HSE06 hybrid DFT run on Dy2O3 [Ia-3], Ru on Dy's site, on the 8a site with 6 O neighbours at a mean 2.28 Å (remark: less sure for a partly filled d or f shell; a charge may not be stable; the host's gap may be too narrow) finished: trap level E_t − E_v (-/3-) = 5.31 eV, trap depth E_c − E_t (-/3-) = 0.16 eV
r2SCAN meta-GGA run on a-InGaZnO4 with interstitial O, site whose relaxed q = 0 state is a peroxy group, bonds in Å: first O to Ga 1.88 and Zn 2.07, second O to Zn 2.00 and 2.22 (remark: a learned potential made the glass; not checked against measurements, and a related check on crystals missed; one site in one model; includes a lasting rearrangement of the glass) finished: trap level E_t − E_v (0/2-) = 0.43 eV
r2SCAN meta-GGA run on single interstitial Ru atom in a-TiSi2O6, most stable site in each amorphous cell, cell-averaged (remark: not checked against measurements; a learned potential made the glass; charge or spin leaves the guest in some cells) finished: trap level E_t − E_v (2+/+) = 2.27 eV, trap level E_t − E_v (+/0) = 2.73 eV
r2SCAN meta-GGA run on additional Y atom in F-doped silica glass (SiOF) with 7% F, most stable site in each amorphous cell, cell-averaged (remark: not checked against measurements; the glass is a bond-switching model; charge or spin leaves the guest in some cells) finished: trap level E_t − E_v (+/0) = 5.11 eV
DD-r2SCAN run on hexagonal GaN, complex formed by As substituting for N and As substituting for N, total magnetization (μB): 0 for q = +2, 1 for q = +1 finished: trap level E_t − E_v (2+/+) = 1.24 eV, trap depth E_c − E_t (2+/+) = 2.45 eV
HSE06 hybrid DFT run on HfZrO4 [Pc, monoclinic], complex formed by Sc substituting for Hf and interstitial H, spin magnetic moments of 1 and 0 μB in charge states +1 and 0, respectively, metastable in charge state +1 (remark: the host itself traps this carrier about as well) finished: trap level E_t − E_v (+/0) = 0.50 eV, trap depth E_c − E_t (+/0) = 5.12 eV
r2SCAN with HSE06 band edges run on hexagonal La2O3 [P-3m1, trigonal], Ag substituting for La (remark: less sure for a partly filled d or f shell; r2SCAN misplaces the host's 4f levels; a lower state may be missing; the host's gap may be too narrow) finished: trap level E_t − E_v (2-/4-) = 4.54 eV, trap depth E_c − E_t (2-/4-) = 0.74 eV
DD-r2SCAN run on C-type Sc2O3, Al substituting for Sc, Sc site type: 6 × O at mean 2.12 Å, spin polarization 1 μB at q = +1 and 0 μB at q = 0, metastable minimum used for q = +1 (remark: the host itself traps this carrier about as well) finished: trap level E_t − E_v (+/0) = 0.90 eV, trap depth E_c − E_t (+/0) = 5.81 eV
HSE06 + a hydrogenic model with r2SCAN's band mass run on rock-salt PbSe, Ag substituting for Pb (remark: spin-orbit coupling matters here, and is left out; less sure for a partly filled d or f shell; this method missed its lab check) finished: trap level E_t − E_v (0/-) = 0.00 eV, trap depth E_c − E_t (0/-) = 0.72 eV
HSE06 hybrid DFT run on Si2CN4 [Aea2], interstitial Mo (remark: a lower state may be missing; less sure for a partly filled d or f shell; the host's gap may be too narrow; this method missed its lab check) finished: trap level E_t − E_v (3+/2+) = 0.90 eV, trap depth E_c − E_t (3+/2+) = 4.88 eV, trap level E_t − E_v (2+/+) = 1.45 eV, trap depth E_c − E_t (2+/+) = 4.33 eV, trap level E_t − E_v (+/0) = 2.20 eV, trap depth E_c − E_t (+/0) = 3.58 eV
r2SCAN meta-GGA run on sapphire (Al2O3), Ta substituting for Al, total magnetization (μB): 2 for q = 0, 3 for q = -1 (remark: this method missed its lab check) finished: trap level E_t − E_v (0/-) = 5.97 eV, trap depth E_c − E_t (0/-) = 1.18 eV
HSE06 hybrid DFT run on interstitial sulfur within the layer of free-standing single-layer 2H-MoS2 (remark: the same atoms are lower as another defect; a charge is only barely stable; such values missed their lab check) finished: trap level E_t − E_v (0/-) = 2.12 eV, trap depth E_c − E_t (0/-) = 0.10 eV, vacuum-aligned ε(0/-1) = -4.26 eV
r2SCAN meta-GGA run on diamond cubic Si, complex formed by a substitutional As impurity and a substitutional Sb impurity, total magnetization (μB): 0 for q = +2, 1 for q = +1 (remark: the pair isn't bound at some charges; this method missed its lab check) finished: trap level E_t − E_v (2+/+) = 0.46 eV, trap depth E_c − E_t (2+/+) = 0.31 eV
DD-r2SCAN run on zinc-blende GaAs, complex formed by O substituting for As and Sn substituting for Ga, most stable configuration of each charge state (remark: the pair may not be bound) finished: trap level E_t − E_v (2+/0) = 0.17 eV, pressure coefficient of the (+2/0) charge transition level with respect to the valence band edge = -34 meV/GPa, pressure coefficient of the depth of the (+2/0) charge transition level below the conduction band edge = 148 meV/GPa
r2SCAN+rVV10 with spin–orbit coupling run on substitutional defect Ta_Se in an unsupported 2H-WSe2 sheet one monolayer thick (remark: such values missed their lab check) finished: trap level E_t − E_v (+/0) = 0.67 eV, trap depth E_c − E_t (+/0) = 0.74 eV, vacuum-aligned ε(+1/0) = -4.42 eV, trap level E_t − E_v (0/-) = 1.43 eV, trap depth E_c − E_t (0/-) = -0.02 eV, vacuum-aligned ε(0/-1) = -3.66 eV
r2SCAN meta-GGA run on monoclinic HfO2, complex formed by Sc substituting for Hf and an O vacancy defect, O site type: 3 × Hf at mean 2.08 Å, spin polarization 1 μB at q = 0 and 0 μB at q = -1, metastable minimum used for q = -1 (remark: this method missed its lab check) finished: trap level E_t − E_v (0/-) = 3.83 eV, trap depth E_c − E_t (0/-) = 0.76 eV